At the r2SCAN on HSE06 geometries level, a lutetium substitutional on hafnium adjacent to a fluorine substitutional on oxygen (Lu$_{Hf}$–F$_{O}$) in monoclinic hafnium oxide [P2$_1$/c, No. 14] (q = +1, S = 1/2, 3-fold coordinated O site with a mean Hf–O distance of 2.08 Å, approximate C1 symmetry) shows a net spin on all the F atoms of 0.00 electrons, a net spin on all the Hf atoms of -0.04 electrons, a net spin on all the Lu atoms of 0.01 electrons and a net spin on all the O atoms of 1.03 electrons.

According to PBEsol on HSE06 geometries, a tungsten substitutional on hafnium adjacent to a fluorine substitutional on oxygen (W$_{Hf}$–F$_{O}$) in HZO (HfZrO$_4$) [Pc, No. 7] (polar orthorhombic phase, Hf and Zr in alternate (001) planes, charge +1, spin 1, on the O site with 2 Hf and 1 Zr at a mean 2.11 Å, about C1 symmetry) has a net spin on all the F atoms of 0.06 electrons, a net spin on all the Hf atoms of 0.04 electrons, a net spin on all the O atoms of 0.42 electrons, a net spin on all the W atoms of 1.40 electrons and a net spin on all the Zr atoms of 0.08 electrons.

According to DD-PBE0 on HSE06 geometries, an indium substitutional on tin adjacent to a fluorine substitutional on oxygen (In$_{Sn}$–F$_{O}$) in cassiterite (tin dioxide) (Q = +1, S = 1/2, point group ~Cs) has a net spin on all the F atoms of 0.00 electrons, a net spin on all the In atoms of -0.01 electrons, a net spin on all the O atoms of 1.02 electrons and a net spin on all the Sn atoms of -0.01 electrons.